Simulation summary

| Compound | Symmetry | Case | Method | Remark | Result |
|---|---|---|---|---|---|
| clean Si(001)-2×1, strained by −3.0% in its plane, with its top layer of Sb | - | reaction 2 Sb (top layer) → Sb2(g) + a dimer vacancy (desorption of a group V dimer) at the two atoms of one dimer (bare Sb and bare Sb), 2.22 nm² cell | rev-vdW-DF2//r2SCAN+rVV10 | not checked against measurements; for the first to leave a perfect terrace | activation barrier 2.45 eV; reverse barrier from the adsorbed products 0.21 eV; effective energy barrier including the desorption step (largest climb from any state to any later state) 3.07 eV |
| diamond cubic Si | Fd-3m | interstitial Zr, charge +2, spin 1, about C3v symmetry, nucleus: Si with 4 Si at 2.32 to 2.46 Å and 1 Zr at 2.57 Å, 2.57 Å from the atom with the most spin | HSE06 | the isotropic part lacks core polarization | A_iso(²⁹Si) 4.81 MHz; axial component b of the ²⁹Si hyperfine tensor (A∥ = a + 2b) 1.07 MHz |
| asymmetric Σ9 [1-10] tilt boundary in face-centred cubic iridium with boundary plane (11 11 -1) in one grain and (-1-11) in the other | - | - | r2SCAN | not checked against measurements | work of separation, W_sep 4.24 J/m2 |
| amorphous In-Ga-Zn-O (In:Ga:Zn = 2:1:1) | - | Zn atom (bonded to 5 O; to 4 O without the defect; 2.67 Å from the defect) at interstitial H (charge -1; as H on metal; nearest metals Zn at 1.7 Å, In at 1.9 Å, In at 2.6 Å, Zn at 2.7 Å and In at 3.0 Å) | r2SCAN | not checked against measurements; a learned potential made the glass; usually not the lowest form at this charge; without the cell's charged background, about 0.2 eV higher per unit of positive charge; with the core hole its sign may differ | Zn 1s BE shift (initial state only) vs. mean Zn BE of the defect-free film -0.03 eV; initial-state contribution to the Zn 1s binding energy shift, referenced to the same atom with no defect present -0.09 eV |
| wurtzite ZnO | P63mc | Na on Zn's site next to interstitial H, in its lowest form at each charge | HSE06 | not checked against measurements | V_rel (q = 0) 9.4 Å^3; dE_f/dε for biaxial strain in the (001) plane, tension positive, q = 0 -89 meV/%; strain derivative of the defect formation energy for uniaxial stress along [100] (tensile strain positive), charge state 0, minimum over defect orientations -33 meV/%; rate of change of the formation energy with uniaxial-stress tensile strain along [100], q = 0, highest value over orientations -21 meV/% |
| adsorbate-free Ru (0001) facet | - | C atom (bonded to 2 H and 2 C) of intact adsorbed EtCOOH, at a coverage of 0.99/nm² | r2SCAN ΔSCF on r2SCAN+rVV10 geometries | not checked against measurements; the hole is probably overscreened in this small cell; a charge-transfer final state, so the main line may lie higher | core-level C 1s binding-energy shift (relative to C bonded to 2 H and 2 C in gaseous EtCOOH, after adding the adsorbate-free surface's work function) -0.49 eV; final-state (screening) part of the C 1s shift (relative to C bonded to 2 H and 2 C in gaseous EtCOOH, after adding the adsorbate-free surface's work function) -1.67 eV |
| gas-phase reaction Co(iPr-amd)2 → Co(iPr-amd)(CH3) + CH3CH(CH3)NC(CH3)NCHCH3 | - | iPr-amd: N,N'-diisopropylacetamidinate | r2SCAN-D4//PBE0-D3(BJ) | the same calculation in ωB97M-V missed its lab check on main-group barriers; the saddle lies below the separated products | activation enthalpy of an individual reaction step at 298 K 188.7 kJ mol⁻¹ |
| gaseous MoCp(allyl) | - | name: (allyl)(cyclopentadienyl)molybdenum | B2GP-PLYP-D3(BJ)//ωB97X-D3(BJ) | not checked against measurements; a ground state's spin is unsure; spin-contaminated | EA_vert 0.57 eV |
| a-Al2O3/a-InGaZnO4 interface with a nearby oxygen vacancy | - | 5.1 Å into the amorphous Al2O3 from interface 1, total charge 0, reaction: the O vacancy + H2 → 2 H on its cations | HSE06 | one path at one site in one model; not checked against measurements | final-state energy relative to the isolated neutral site and gas-phase H2 -0.05 eV |
| reaction Ti(CH3)2Cp2* + H* → Ti(CH3)2(Cp)* + CpH* on Al-terminated Al3Ti(110) | - | - | RPBE//rev-vdW-DF2 | only an estimate, as no saddle converged | activation barrier from reactants adsorbed at infinite separation 2.26 eV |
| α-quartz SiO2 | - | Si vacancy defect (Vac_Si), charge -1, spin 1/2, about C1 symmetry, nucleus: O with 1 O at 1.44 Å and 1 Si at 1.74 Å, part of the defect, 2.92 Å from the atom with the most spin | r2SCAN on HSE06 geometries | this charge is never the stable one; in a test radical the isotropic part was over 25% off the all-electron value | a_iso(¹⁷O) -4.36 MHz; anisotropic ¹⁷O hyperfine coupling constant b (A∥ = a + 2b) -7.22 MHz |
| amorphous InGaZnO4 with a low mass density of 5.24 g cm⁻³ | - | O atom (bonded to 1 In and 2 Ga; 3.67 Å from the defect) at an O vacancy (charge 0; the missing O was bonded to 2 Ga and 1 Zn; nearest metals Zn at 1.4 Å, Ga at 1.7 Å, Ga at 2.8 Å, Ga at 3.6 Å and In at 3.7 Å) | HSE06 on r2SCAN geometries | such values missed their lab check; a learned potential made the glass | electric quadrupole coupling constant C_Q of the O-17 nucleus 4.77 MHz |
| amorphous Si3N4 with 4.3 NH2 and 4.3 NH per nm² | - | (cyclopentadienyl)tris(dimethylamido)hafnium adsorbed on a full inhibitor layer of 2,2,6,6-tetramethyl-3,5-heptanedione (enol) (bound by Hthd + NH2* → C11H19O2* + NH3; 1.7 per nm²), 1.16 nm² cell | HSE06-D3(BJ)//r2SCAN+rVV10 | not checked against measurements; one patch of a glass that a learned potential made; the slab has a lower form | molecular adsorption energy, E(surface + molecule) − E(surface) − E(molecule) -0.75 eV |
| H2O2 on a suspended single layer of WSe2 | - | intact molecule, surface coverage 0.66 nm^-2 | r2SCAN+rVV10 | - | total Bader charge summed over the adsorbate atoms, net of nuclear charge -0.03 e; E_vac(after adsorption) − E_vac(before adsorption) 0.43 eV |
| aqueous reaction H15FSi10 (SMILES F[Si]12[SiH2][SiH]3[SiH2][SiH]([SiH2][SiH]([SiH2]3)[SiH2]1)[SiH2]2) + H2O2 → H15FOSi10 (SMILES F[Si]12O[SiH2][SiH]3[SiH2][SiH]([SiH2][SiH]([SiH2]3)[SiH2]1)[SiH2]2) + H2O | - | 1 molar in pure water, molecules treated as undissociated, explicit solvent omitted | ωB97M-V/C-PCM//B3LYP-D4 | checked against only a few measurements | reaction free energy at 25 °C -501.8 kJ mol⁻¹ |
| the aqueous reaction H2O2 + Ti(OH)3(NH2) → NH3 + Ti(OH)3(OOH) | - | undissociated molecules at 1 mol/L in pure water, no explicit solvent | LC-ωPBE-D3(BJ)/SMD//B3LYP-D4 | checked against only a few measurements | reaction free energy at 25 °C -6.2 kJ mol⁻¹ |
| gas-phase dissociative ionization e⁻ + Mo(NtBu)Br2 → MoBr2 + NtBu⁺ (rearranged) + 2 e⁻ | - | - | PBE0-D3(BJ)//ωB97X-D3(BJ) | not checked against measurements | 0 K thermochemical threshold energy 10.71 eV |
| tetragonal TiPbO3 | - | Al interstitial (Al_i) | r2SCAN | - | nearest-neighbour Al–O distance, charge state +3 1.79 Å; nearest-neighbour Al–O distance, charge state +2 1.79 Å |
| BOCH(CH2N(CH3)2)(CH3) on Cu(111) | - | - | optB88-vdW//rev-vdW-DF2 | the same calculation in rev-vdW-DF2 missed its lab check | formation energy, gas references BH3, H2O, CH4, NH3 and H2 2.39 eV |
| (301)[010] symmetric tilt boundary of C11b-WSi2 | - | - | RPBE | not checked against measurements | work of separation, W_sep 3.22 J/m2 |
| the gas-phase dissociative ionization e⁻ + Mo(O2CH)2 → Mo(O2CH)⁺ + O2CH + 2 e⁻ | - | - | PBE0-D3(BJ)//ωB97X-D3(BJ) | not checked against measurements | 0 K thermochemical threshold energy 12.04 eV |
| MoI2⁻(g) → MoI(g) + I⁻(g) | - | - | ωB97M-V//ωB97X-D3(BJ) | not checked against measurements | dissociation energy at 0 K 2.44 eV |
| Ni(CH3N(CH2)CH2CH(CH3)O) adsorbed on Ni-terminated δ-Ni2Si(100) (axes b < a < c) | - | - | rev-vdW-DF2 | - | q_Bader(ads) -0.61 e; work function change upon adsorption at one adsorbate per 1.05 nm² -1.51 eV; highest harmonic vibrational frequency of the adsorbate 3105 cm-1 |
| bare (110) face of tungsten | - | TaCl5 adsorbed on a full inhibitor layer of (dimethylamino)trimethylsilane (bound by SiMe3(NMe2) → SiC5H14N* + ½ H2; 2.0 per nm²), 1.48 nm² of surface per supercell | transition-state theory on r2SCAN+rVV10 | not checked against measurements; it binds more strongly between the inhibitors; with estimated vibrations | activation energy of non-dissociative desorption at 400 °C (Arrhenius) 0.78 eV; log10(A_des / s⁻¹) for molecular desorption at 400 °C 17.8; log10 k_des (k_des in s⁻¹) for desorption of the intact molecule at 250 °C 10.3; log10 k_des (k_des in s⁻¹) for desorption of the intact molecule at 400 °C 12.0; log10 k_des (k_des in s⁻¹) for desorption of the intact molecule at 550 °C 13.1 |